Simulation summary

At the r²SCAN level, brittle cleavage along a (100) sheet of Rh solutes occupying Mo lattice sites in Mo [Im$\bar{3}$m] (2.52 Rh per nm² or 1 per 4 primitive cells of the plane, neutral cell, cut between atomic planes 1.58 Å apart) (remark: not checked against measurements; r2SCAN probably overstates the clean faces' magnetism) shows an energy per unit cross-sectional area to cleave into two relaxed surfaces of 6.04 J/m2.